When CeI2F (space group P6_3/mmc, No. 194) is calculated with r²SCAN+rVV10, the electron effective mass is 41.00 m_e.
When Ra2AmS6 (space group P4_2/nmc, No. 137) is calculated with r²SCAN+rVV10, the electron effective mass is 4.70 m_e.
We ran r²SCAN+rVV10 on Zr2ICl5 (space group Amm2, No. 38) and found that its electron effective mass is 2.40 m_e.
When Ba2CuCl6 (space group P2_1/c, No. 14) is calculated with r²SCAN+rVV10, the electron effective mass is 27.00 m_e.
When Ba3In2Sb4 (space group C2/c, No. 15) is calculated with r²SCAN+rVV10, the electron effective mass is 0.41 m_e.
When KAgF3 (space group Pnma, No. 62) is calculated with r2SCAN, the electron effective mass is 1.00 m_e.
We ran r²SCAN+rVV10 on Na3PaPu3Se8 (space group R-3m) and found that its electron effective mass is 30.00 m_e.
We ran r2SCAN on Ba3CaRuO6 (space group R-3c, No. 167) and found that its electron effective mass is 9.00 m_e.
When InAlO3 (space group P6_3/mmc, No. 194) is calculated with r2SCAN, the electron effective mass is 0.30 m_e.
We ran r2SCAN on Sr2ZnPoO6 (space group C2/m, No. 12) and found that its electron effective mass is 0.48 m_e.
When SrLaCuSe3 (space group Pnma, No. 62) is calculated with r²SCAN+rVV10, the electron effective mass is 0.69 m_e.
When Ni2In-type BaH2 is calculated with r2SCAN, the electron effective mass is 0.44 m_e.
When Na3NiGa2O6 (space group C2/m, No. 12) is calculated with r²SCAN+U, the electron effective mass is 9.00 m_e.
We ran r²SCAN+U+rVV10 on Mn(HF2)F3 (space group C2/c, No. 15) and found that its electron effective mass is 2.40 m_e.
We ran r²SCAN+rVV10 on SrCl6F2 (space group P-1, No. 2) and found that its electron effective mass is 0.52 m_e.
When CsDyS2 (space group P6_3/mmc, No. 194) is calculated with r²SCAN+rVV10, the electron effective mass is 0.49 m_e.
We ran r2SCAN on Ag2HgSiSe2S2 (space group Fmm2, No. 42) and found that its electron effective mass is 0.15 m_e.
We ran r2SCAN on Li2PuMo2O10 (space group P-1) and found that its electron effective mass is 23.00 m_e.
We ran r2SCAN on BaSrSi (space group Pnma) and found that its electron effective mass is 0.18 m_e.
When Cs2Na2TiTe4 (space group C222, No. 21) is calculated with r²SCAN+rVV10, the electron effective mass is 5.20 m_e.
When K3USi2O8 (space group P-3m1, No. 164) is calculated with r²SCAN+U, the electron effective mass is 5.10 m_e.
We ran r2SCAN on MgZr4O9 (space group C2/m, No. 12) and found that its electron effective mass is 2.80 m_e.
When CaIn2ZrO6 (space group R3, No. 146) is calculated with r2SCAN, the electron effective mass is 0.41 m_e.
When CuMg30MnO32 (space group P4/mmm) is calculated with r²SCAN+U, the electron effective mass is 0.99 m_e.
When CaGe3S4 (space group Cmcm, No. 63) is calculated with r2SCAN, the electron effective mass is 0.25 m_e.
When Rb2Sc4O7 (space group P-31m, No. 162) is calculated with r2SCAN, the electron effective mass is 1.50 m_e.
When Li6CrF12 (space group R-3) is calculated with r2SCAN, the electron effective mass is 42.00 m_e.
We ran r²SCAN+U+rVV10 on Tl2NiCl2F2 (space group C2/m) and found that its electron effective mass is 4.60 m_e.
We ran r2SCAN on PbPrO2Cl (space group P2_1/m, No. 11) and found that its electron effective mass is 1.10 m_e.
We ran r2SCAN on melilite-type Na2LiBe2F7 and found that its electron effective mass is 0.64 m_e.
When RbAuInCl6 (space group C2, No. 5) is calculated with r²SCAN+rVV10, the electron effective mass is 15.00 m_e.
We ran r²SCAN+rVV10 on KLi2AcCl6 (space group R3) and found that its electron effective mass is 0.72 m_e.